gas-phase proton-transfer reaction W(CH3)6 + HCOOH → W(HCOO)(CH3)5 + CH4 by transition-state theory with Eckart tunneling on r2SCAN-D4//ωB97X-D3(BJ) (remark: the same calculation in ωB97M-V missed its lab check on rates) → common logarithm of the high-pressure limiting rate coefficient in cm³ molecule⁻¹ s⁻¹ at 100 °C -16.8, common logarithm of the high-pressure limiting rate coefficient in cm³ molecule⁻¹ s⁻¹ at 200 °C -16.7, common logarithm of the high-pressure limiting rate coefficient in cm³ molecule⁻¹ s⁻¹ at 300 °C -16.6, common logarithm of the high-pressure limiting rate coefficient in cm³ molecule⁻¹ s⁻¹ at 400 °C -16.5
protolysis reaction IrCl3(g) + (CH3)3CNH2(g) → Ir((CH3)3CNH)Cl2(g) + HCl(g) by transition-state theory with Eckart tunneling on PW6B95-D3(BJ)//ωB97X-D3(BJ) (remark: the same calculation in ωB97M-V missed its lab check on rates; needs a change of spin, so may be far slower; overstated, as the saddle lies below the reactants; the pair may be trapped as a complex; strong spin-orbit coupling is left out) → log10 k_HPL (triplet pathway, T = 100 °C, k in cm³/molecule/s) -14.1, log10 k_HPL (triplet pathway, T = 200 °C, k in cm³/molecule/s) -14.3, log10 k_HPL (triplet pathway, T = 300 °C, k in cm³/molecule/s) -14.4, log10 k_HPL (triplet pathway, T = 400 °C, k in cm³/molecule/s) -14.5
gas-phase protolysis RuCp2 + CH3CH2OH → Ru(CH3CH2O)Cp + CpH by transition-state theory with Eckart tunneling on r2SCAN-D4//ωB97X-D3(BJ) (remark: the same calculation in ωB97M-V missed its lab check on rates) → common logarithm of the high-pressure limiting rate coefficient in cm³ molecule⁻¹ s⁻¹ at 100 °C -39.8, common logarithm of the high-pressure limiting rate coefficient in cm³ molecule⁻¹ s⁻¹ at 200 °C -33.0, common logarithm of the high-pressure limiting rate coefficient in cm³ molecule⁻¹ s⁻¹ at 300 °C -29.1, common logarithm of the high-pressure limiting rate coefficient in cm³ molecule⁻¹ s⁻¹ at 400 °C -26.8
the gas-phase abstraction SiF4 + SiCl3 → SiF3 + SiCl3F by transition-state theory with Eckart tunneling on PW6B95-D3(BJ)//ωB97X-D3(BJ) → common logarithm of the high-pressure limiting rate coefficient in cm³ molecule⁻¹ s⁻¹ at 100 °C -31.3, common logarithm of the high-pressure limiting rate coefficient in cm³ molecule⁻¹ s⁻¹ at 200 °C -27.6, common logarithm of the high-pressure limiting rate coefficient in cm³ molecule⁻¹ s⁻¹ at 300 °C -25.2, common logarithm of the high-pressure limiting rate coefficient in cm³ molecule⁻¹ s⁻¹ at 400 °C -23.4
the gas-phase protolysis MoCl5 + HBr → MoBrCl4 + HCl by transition-state theory with Eckart tunneling on CCSD(T)//ωB97X-D3(BJ) (remark: the same calculation in ωB97M-V missed its lab check on rates; its basis overbinds saddles with such heavy atoms, so the barrier is probably too low) → common logarithm of the high-pressure limiting rate coefficient in cm³ molecule⁻¹ s⁻¹ at 100 °C -16.6, common logarithm of the high-pressure limiting rate coefficient in cm³ molecule⁻¹ s⁻¹ at 200 °C -16.0, common logarithm of the high-pressure limiting rate coefficient in cm³ molecule⁻¹ s⁻¹ at 300 °C -15.5, common logarithm of the high-pressure limiting rate coefficient in cm³ molecule⁻¹ s⁻¹ at 400 °C -15.2
gas-phase proton-transfer reaction Si(OCH3)(OH)3 + H2O → Si(OH)4 + CH3OH by transition-state theory with Eckart tunneling on PBE0-D3(BJ)//ωB97X-D3(BJ) (remark: the same calculation in ωB97M-V missed its lab check on rates) → common logarithm of the high-pressure limiting rate coefficient in cm³ molecule⁻¹ s⁻¹ at 100 °C -25.0, common logarithm of the high-pressure limiting rate coefficient in cm³ molecule⁻¹ s⁻¹ at 200 °C -22.8, common logarithm of the high-pressure limiting rate coefficient in cm³ molecule⁻¹ s⁻¹ at 300 °C -21.4, common logarithm of the high-pressure limiting rate coefficient in cm³ molecule⁻¹ s⁻¹ at 400 °C -20.4
gas-phase protolysis TaH3Cp2 + CH3C(O)OH → TaH2(CH3C(O)O)Cp2 + H2 by transition-state theory with Eckart tunneling on r2SCAN-D4//ωB97X-D3(BJ) (remark: the same calculation in ωB97M-V missed its lab check on rates; part of the path wasn't followed, so the barrier may be higher) → common logarithm of the high-pressure limiting rate coefficient in cm³ molecule⁻¹ s⁻¹ at 100 °C -23.1, common logarithm of the high-pressure limiting rate coefficient in cm³ molecule⁻¹ s⁻¹ at 200 °C -21.4, common logarithm of the high-pressure limiting rate coefficient in cm³ molecule⁻¹ s⁻¹ at 300 °C -20.3, common logarithm of the high-pressure limiting rate coefficient in cm³ molecule⁻¹ s⁻¹ at 400 °C -19.4
the gas-phase ligand exchange MoF5 + BCl3 → MoClF4 + BCl2F by transition-state theory with Eckart tunneling on PW6B95-D3(BJ)//ωB97X-D3(BJ) (remark: not checked against measurements; overstated, as the saddle lies below the reactants) → common logarithm of the high-pressure limiting rate coefficient in cm³ molecule⁻¹ s⁻¹ at 100 °C -13.6, common logarithm of the high-pressure limiting rate coefficient in cm³ molecule⁻¹ s⁻¹ at 200 °C -13.8, common logarithm of the high-pressure limiting rate coefficient in cm³ molecule⁻¹ s⁻¹ at 300 °C -14.0, common logarithm of the high-pressure limiting rate coefficient in cm³ molecule⁻¹ s⁻¹ at 400 °C -14.1
gas-phase abstraction Cu(P(CH3)3)(acac) + Cl → Cu(CH3C(O)CHC(CH2)O)(P(CH3)3) + HCl, acac: acetylacetonate by transition-state theory with Eckart tunneling on r2SCAN-D4//ωB97X-D3(BJ) (remark: not checked against measurements; overstated, as the saddle lies below the reactants; the pair may be trapped as a complex) → common logarithm of the high-pressure limiting rate coefficient in cm³ molecule⁻¹ s⁻¹ at 100 °C -9.4, common logarithm of the high-pressure limiting rate coefficient in cm³ molecule⁻¹ s⁻¹ at 200 °C -9.3, common logarithm of the high-pressure limiting rate coefficient in cm³ molecule⁻¹ s⁻¹ at 300 °C -9.3, common logarithm of the high-pressure limiting rate coefficient in cm³ molecule⁻¹ s⁻¹ at 400 °C -9.3
gas-phase ligand-exchange reaction PtF6 + In(CH3)3 → Pt(CH3)F5 + In(CH3)2F by transition-state theory with Eckart tunneling on PW6B95-D3(BJ)//ωB97X-D3(BJ) (remark: not checked against measurements; in ωB97M-V at 300 °C it's limited by collisions, so only an upper bound; one step's saddle wasn't found in DFT; overstated, as the saddle lies below the reactants; the pair may be trapped as a complex; strong spin-orbit coupling is left out) → common logarithm of the high-pressure limiting rate coefficient in cm³ molecule⁻¹ s⁻¹ at 100 °C -9.7, common logarithm of the high-pressure limiting rate coefficient in cm³ molecule⁻¹ s⁻¹ at 200 °C -9.6, common logarithm of the high-pressure limiting rate coefficient in cm³ molecule⁻¹ s⁻¹ at 300 °C -9.6, common logarithm of the high-pressure limiting rate coefficient in cm³ molecule⁻¹ s⁻¹ at 400 °C -9.5
gas-phase ligand-exchange reaction WO(C2H5)F3 + Zn(C2H5)2 → WO(C2H5)2F2 + Zn(C2H5)F by transition-state theory with Eckart tunneling on PBE0-D3(BJ)//ωB97X-D3(BJ) (remark: not checked against measurements; overstated, as the saddle lies below the reactants) → common logarithm of the high-pressure limiting rate coefficient in cm³ molecule⁻¹ s⁻¹ at 100 °C -16.7, common logarithm of the high-pressure limiting rate coefficient in cm³ molecule⁻¹ s⁻¹ at 200 °C -16.6, common logarithm of the high-pressure limiting rate coefficient in cm³ molecule⁻¹ s⁻¹ at 300 °C -16.6, common logarithm of the high-pressure limiting rate coefficient in cm³ molecule⁻¹ s⁻¹ at 400 °C -16.5
gas-phase protolysis TaH3Cp2 + PH3 → TaH3(PH2)Cp + CpH by transition-state theory with Eckart tunneling on PW6B95-D3(BJ)//ωB97X-D3(BJ) (remark: the same calculation in ωB97M-V missed its lab check on rates) → common logarithm of the high-pressure limiting rate coefficient in cm³ molecule⁻¹ s⁻¹ at 100 °C -45.5, common logarithm of the high-pressure limiting rate coefficient in cm³ molecule⁻¹ s⁻¹ at 200 °C -38.6, common logarithm of the high-pressure limiting rate coefficient in cm³ molecule⁻¹ s⁻¹ at 300 °C -34.1, common logarithm of the high-pressure limiting rate coefficient in cm³ molecule⁻¹ s⁻¹ at 400 °C -30.9
addition Mo((CH3)3CN)2(N(CH3)2)2(g) + SiH4(g) → Mo((CH3)3CNH)((CH3)3CN)(N(CH3)2)2(SiH3)(g) by transition-state theory with Eckart tunneling on r2SCAN-D4//ωB97X-D3(BJ) (remark: not checked against measurements; may be far slower at low pressure) → common logarithm of the high-pressure limiting rate coefficient in cm³ molecule⁻¹ s⁻¹ at 100 °C -36.3, common logarithm of the high-pressure limiting rate coefficient in cm³ molecule⁻¹ s⁻¹ at 200 °C -31.5, common logarithm of the high-pressure limiting rate coefficient in cm³ molecule⁻¹ s⁻¹ at 300 °C -28.3, common logarithm of the high-pressure limiting rate coefficient in cm³ molecule⁻¹ s⁻¹ at 400 °C -26.1
gas-phase reaction MoCl5 + Si(OH)(NH2)3 → Mo(OSi(NH2)3)Cl4 + HCl, second reactant: a molecular model of a silanol on nitride; surface modeled: silicon nitride by transition-state theory with Eckart tunneling on ωB97M-V//ωB97X-D3(BJ) (remark: not checked against measurements; another of the model's groups binds in the highest saddle, which may lie too low; overstated, as the saddle lies below the reactants) → common logarithm of the high-pressure limiting rate coefficient in cm³ molecule⁻¹ s⁻¹ at 100 °C -12.0, common logarithm of the high-pressure limiting rate coefficient in cm³ molecule⁻¹ s⁻¹ at 200 °C -13.1, common logarithm of the high-pressure limiting rate coefficient in cm³ molecule⁻¹ s⁻¹ at 300 °C -13.7, common logarithm of the high-pressure limiting rate coefficient in cm³ molecule⁻¹ s⁻¹ at 400 °C -14.2
reaction IrCl3(g) + SiHCl3(g) → Ir(SiCl3)Cl2(g) + HCl(g) by transition-state theory with Eckart tunneling on PW6B95-D3(BJ)//ωB97X-D3(BJ) (remark: not checked against measurements; overstated, as the saddle lies below the reactants; strong spin-orbit coupling is left out) → common logarithm of the high-pressure limiting rate coefficient in cm³ molecule⁻¹ s⁻¹ at 100 °C -9.8, common logarithm of the high-pressure limiting rate coefficient in cm³ molecule⁻¹ s⁻¹ at 200 °C -10.4, common logarithm of the high-pressure limiting rate coefficient in cm³ molecule⁻¹ s⁻¹ at 300 °C -11.1, common logarithm of the high-pressure limiting rate coefficient in cm³ molecule⁻¹ s⁻¹ at 400 °C -11.6
gas-phase ligand-exchange reaction GeH4 + Al(CH3)2Cl → GeH3Cl + AlH(CH3)2 by transition-state theory with Eckart tunneling on PW6B95-D3(BJ)//ωB97X-D3(BJ) (remark: not checked against measurements) → common logarithm of the high-pressure limiting rate coefficient in cm³ molecule⁻¹ s⁻¹ at 100 °C -26.9, common logarithm of the high-pressure limiting rate coefficient in cm³ molecule⁻¹ s⁻¹ at 200 °C -24.0, common logarithm of the high-pressure limiting rate coefficient in cm³ molecule⁻¹ s⁻¹ at 300 °C -22.1, common logarithm of the high-pressure limiting rate coefficient in cm³ molecule⁻¹ s⁻¹ at 400 °C -20.7
the gas-phase ligand exchange IrCl(CO)3 + Si2H6 → IrH(CO)3 + SiH3SiH2Cl by transition-state theory with Eckart tunneling on ωB97M-V//ωB97X-D3(BJ) (remark: not checked against measurements) → common logarithm of the high-pressure limiting rate coefficient in cm³ molecule⁻¹ s⁻¹ at 100 °C -19.8, common logarithm of the high-pressure limiting rate coefficient in cm³ molecule⁻¹ s⁻¹ at 200 °C -18.8, common logarithm of the high-pressure limiting rate coefficient in cm³ molecule⁻¹ s⁻¹ at 300 °C -18.1, common logarithm of the high-pressure limiting rate coefficient in cm³ molecule⁻¹ s⁻¹ at 400 °C -17.6
the gas-phase ligand exchange TaH2(CH3O)3 + AlH3 → TaH3(CH3O)2 + AlH2(CH3O) by transition-state theory with Eckart tunneling on r2SCAN-D4//ωB97X-D3(BJ) (remark: not checked against measurements; in ωB97M-V at 300 °C it's limited by collisions, so only an upper bound; overstated, as the saddle lies below the reactants; the pair may be trapped as a complex) → common logarithm of the high-pressure limiting rate coefficient in cm³ molecule⁻¹ s⁻¹ at 100 °C -10.3, common logarithm of the high-pressure limiting rate coefficient in cm³ molecule⁻¹ s⁻¹ at 200 °C -9.9, common logarithm of the high-pressure limiting rate coefficient in cm³ molecule⁻¹ s⁻¹ at 300 °C -9.6, common logarithm of the high-pressure limiting rate coefficient in cm³ molecule⁻¹ s⁻¹ at 400 °C -9.5
gas-phase oxygen transfer NbCp(CO)3 + N2O → NbOCp(CO)3 + N2 by transition-state theory with Eckart tunneling on PW6B95-D3(BJ)//ωB97X-D3(BJ) (remark: the same calculation in ωB97M-V missed its lab check on rates; overstated, as the saddle lies below the reactants; a far lower saddle may exist) → common logarithm of the high-pressure limiting rate coefficient in cm³ molecule⁻¹ s⁻¹ at 100 °C -11.9, common logarithm of the high-pressure limiting rate coefficient in cm³ molecule⁻¹ s⁻¹ at 200 °C -12.2, common logarithm of the high-pressure limiting rate coefficient in cm³ molecule⁻¹ s⁻¹ at 300 °C -12.3, common logarithm of the high-pressure limiting rate coefficient in cm³ molecule⁻¹ s⁻¹ at 400 °C -12.4
the gas-phase protolysis Sn(CH3O)3(CH3) + CH3OH → Sn(CH3O)4 + CH4 by transition-state theory with Eckart tunneling on ωB97M-V//ωB97X-D3(BJ) (remark: this method missed its lab check on rates) → common logarithm of the high-pressure limiting rate coefficient in cm³ molecule⁻¹ s⁻¹ at 100 °C -31.2, common logarithm of the high-pressure limiting rate coefficient in cm³ molecule⁻¹ s⁻¹ at 200 °C -27.8, common logarithm of the high-pressure limiting rate coefficient in cm³ molecule⁻¹ s⁻¹ at 300 °C -25.5, common logarithm of the high-pressure limiting rate coefficient in cm³ molecule⁻¹ s⁻¹ at 400 °C -23.8
gas-phase proton-transfer reaction Ti(CH3)Cl3 + N2H4 → Ti(NH2NH)(CH3)Cl2 + HCl by transition-state theory with Eckart tunneling on CCSD(T)//ωB97X-D3(BJ) (remark: the same calculation in ωB97M-V missed its lab check on rates; its basis overbinds saddles with such heavy atoms, so the barrier is probably too low) → common logarithm of the high-pressure limiting rate coefficient in cm³ molecule⁻¹ s⁻¹ at 100 °C -16.0, common logarithm of the high-pressure limiting rate coefficient in cm³ molecule⁻¹ s⁻¹ at 200 °C -15.7, common logarithm of the high-pressure limiting rate coefficient in cm³ molecule⁻¹ s⁻¹ at 300 °C -15.4, common logarithm of the high-pressure limiting rate coefficient in cm³ molecule⁻¹ s⁻¹ at 400 °C -15.2
reaction CuI(g) + Si2Cl6(g) → Cu(SiCl3)(g) + SiCl3I(g) by transition-state theory with Eckart tunneling on PW6B95-D3(BJ)//ωB97X-D3(BJ) (remark: not checked against measurements) → common logarithm of the high-pressure limiting rate coefficient in cm³ molecule⁻¹ s⁻¹ at 100 °C -16.0, common logarithm of the high-pressure limiting rate coefficient in cm³ molecule⁻¹ s⁻¹ at 200 °C -15.7, common logarithm of the high-pressure limiting rate coefficient in cm³ molecule⁻¹ s⁻¹ at 300 °C -15.5, common logarithm of the high-pressure limiting rate coefficient in cm³ molecule⁻¹ s⁻¹ at 400 °C -15.3
gas-phase ligand-exchange reaction In(CH3)3 + SiCl(CH3)3 → In(CH3)2Cl + Si(CH3)4 by transition-state theory with Eckart tunneling on PW6B95-D3(BJ)//ωB97X-D3(BJ) (remark: not checked against measurements) → common logarithm of the high-pressure limiting rate coefficient in cm³ molecule⁻¹ s⁻¹ at 100 °C -33.1, common logarithm of the high-pressure limiting rate coefficient in cm³ molecule⁻¹ s⁻¹ at 200 °C -29.5, common logarithm of the high-pressure limiting rate coefficient in cm³ molecule⁻¹ s⁻¹ at 300 °C -27.1, common logarithm of the high-pressure limiting rate coefficient in cm³ molecule⁻¹ s⁻¹ at 400 °C -25.4
gas-phase ligand-exchange reaction RuOF4 + BCl3 → RuOClF3 + BCl2F by transition-state theory with Eckart tunneling on r2SCAN-D4//ωB97X-D3(BJ) (remark: not checked against measurements; part of the path wasn't followed, so the barrier may be higher) → common logarithm of the high-pressure limiting rate coefficient in cm³ molecule⁻¹ s⁻¹ at 100 °C -17.6, common logarithm of the high-pressure limiting rate coefficient in cm³ molecule⁻¹ s⁻¹ at 200 °C -16.9, common logarithm of the high-pressure limiting rate coefficient in cm³ molecule⁻¹ s⁻¹ at 300 °C -16.4, common logarithm of the high-pressure limiting rate coefficient in cm³ molecule⁻¹ s⁻¹ at 400 °C -16.1
gas-phase protolysis TaH2Cp2Cl + HCl → TaHCp2Cl2 + H2 by transition-state theory with Eckart tunneling on ωB97M-V//ωB97X-D3(BJ) (remark: this method missed its lab check on rates) → common logarithm of the high-pressure limiting rate coefficient in cm³ molecule⁻¹ s⁻¹ at 100 °C -23.1, common logarithm of the high-pressure limiting rate coefficient in cm³ molecule⁻¹ s⁻¹ at 200 °C -21.0, common logarithm of the high-pressure limiting rate coefficient in cm³ molecule⁻¹ s⁻¹ at 300 °C -19.7, common logarithm of the high-pressure limiting rate coefficient in cm³ molecule⁻¹ s⁻¹ at 400 °C -18.7
gas-phase ligand-exchange reaction AlF3 + SiH(CH3)3 → AlHF2 + SiF(CH3)3 by transition-state theory with Eckart tunneling on CCSD(T)//ωB97X-D3(BJ) (remark: not checked against measurements) → common logarithm of the high-pressure limiting rate coefficient in cm³ molecule⁻¹ s⁻¹ at 100 °C -17.3, common logarithm of the high-pressure limiting rate coefficient in cm³ molecule⁻¹ s⁻¹ at 200 °C -16.7, common logarithm of the high-pressure limiting rate coefficient in cm³ molecule⁻¹ s⁻¹ at 300 °C -16.2, common logarithm of the high-pressure limiting rate coefficient in cm³ molecule⁻¹ s⁻¹ at 400 °C -15.9
the gas-phase protolysis Ti(N(CH3)2)2Cl2 + CH3OH → Ti(N(CH3)2)(CH3O)Cl2 + HN(CH3)2 by transition-state theory with Eckart tunneling on r2SCAN-D4//ωB97X-D3(BJ) (remark: the same calculation in ωB97M-V missed its lab check on rates; overstated, as the saddle lies below the reactants) → common logarithm of the high-pressure limiting rate coefficient in cm³ molecule⁻¹ s⁻¹ at 100 °C -14.0, common logarithm of the high-pressure limiting rate coefficient in cm³ molecule⁻¹ s⁻¹ at 200 °C -14.3, common logarithm of the high-pressure limiting rate coefficient in cm³ molecule⁻¹ s⁻¹ at 300 °C -14.4, common logarithm of the high-pressure limiting rate coefficient in cm³ molecule⁻¹ s⁻¹ at 400 °C -14.4
the gas-phase ligand exchange Sc(Me-amd)Cp2 + BH3 → ScHCp2 + BH2N(C(CH3)(NCH3))(CH3), Me-amd: N,N'-dimethylacetamidinate by transition-state theory with Eckart tunneling on PW6B95-D3(BJ)//ωB97X-D3(BJ) (remark: not checked against measurements; the pair may be trapped as a complex) → common logarithm of the high-pressure limiting rate coefficient in cm³ molecule⁻¹ s⁻¹ at 100 °C -20.8, common logarithm of the high-pressure limiting rate coefficient in cm³ molecule⁻¹ s⁻¹ at 200 °C -19.5, common logarithm of the high-pressure limiting rate coefficient in cm³ molecule⁻¹ s⁻¹ at 300 °C -18.6, common logarithm of the high-pressure limiting rate coefficient in cm³ molecule⁻¹ s⁻¹ at 400 °C -18.0
MoOCl3 + HI → Mo(OH)Cl3I (addition, gas phase) by transition-state theory with Eckart tunneling on PW6B95-D3(BJ)//ωB97X-D3(BJ) (remark: not checked against measurements; may be far slower at low pressure) → common logarithm of the high-pressure limiting rate coefficient in cm³ molecule⁻¹ s⁻¹ at 100 °C -20.3, common logarithm of the high-pressure limiting rate coefficient in cm³ molecule⁻¹ s⁻¹ at 200 °C -19.1, common logarithm of the high-pressure limiting rate coefficient in cm³ molecule⁻¹ s⁻¹ at 300 °C -18.2, common logarithm of the high-pressure limiting rate coefficient in cm³ molecule⁻¹ s⁻¹ at 400 °C -17.5
gas-phase protolysis WH2Cp2 + (CH3)2NNH2 → WH(CH3N(CH3)NH)Cp2 + H2 by transition-state theory with Eckart tunneling on ωB97M-V//ωB97X-D3(BJ) (remark: this method missed its lab check on rates) → common logarithm of the high-pressure limiting rate coefficient in cm³ molecule⁻¹ s⁻¹ at 100 °C -52.7, common logarithm of the high-pressure limiting rate coefficient in cm³ molecule⁻¹ s⁻¹ at 200 °C -44.8, common logarithm of the high-pressure limiting rate coefficient in cm³ molecule⁻¹ s⁻¹ at 300 °C -39.6, common logarithm of the high-pressure limiting rate coefficient in cm³ molecule⁻¹ s⁻¹ at 400 °C -35.9
gas-phase ligand-exchange reaction GeCl2(CH3)2 + Al(CH3)3 → GeCl(CH3)3 + Al(CH3)2Cl by transition-state theory with Eckart tunneling on r2SCAN-D4//ωB97X-D3(BJ) (remark: not checked against measurements) → common logarithm of the high-pressure limiting rate coefficient in cm³ molecule⁻¹ s⁻¹ at 100 °C -23.6, common logarithm of the high-pressure limiting rate coefficient in cm³ molecule⁻¹ s⁻¹ at 200 °C -21.9, common logarithm of the high-pressure limiting rate coefficient in cm³ molecule⁻¹ s⁻¹ at 300 °C -20.8, common logarithm of the high-pressure limiting rate coefficient in cm³ molecule⁻¹ s⁻¹ at 400 °C -19.9
the gas-phase ligand exchange Ru(acac)2(CO)2 + Al(CH3)3 → Ru(acac)(CH3)(CO)2 + Al(acac)(CH3)2, acac: acetylacetonate by transition-state theory with Eckart tunneling on ωB97M-V//ωB97X-D3(BJ) (ωB97X-V for some structures) (remark: not checked against measurements) → common logarithm of the high-pressure limiting rate coefficient in cm³ molecule⁻¹ s⁻¹ at 100 °C -18.4, common logarithm of the high-pressure limiting rate coefficient in cm³ molecule⁻¹ s⁻¹ at 200 °C -17.8, common logarithm of the high-pressure limiting rate coefficient in cm³ molecule⁻¹ s⁻¹ at 300 °C -17.4, common logarithm of the high-pressure limiting rate coefficient in cm³ molecule⁻¹ s⁻¹ at 400 °C -17.0